First-principles data

* film of orthorhombic MgSiN2(120) on hexagonal AgAlO2(11-20): r²SCAN+rVV10 with HSE06 band edges valence band offset of MgSiN2 with respect to AgAlO2 -0.0467 eV, conduction band offset of MgSiN2 with respect to AgAlO2 2.66 eV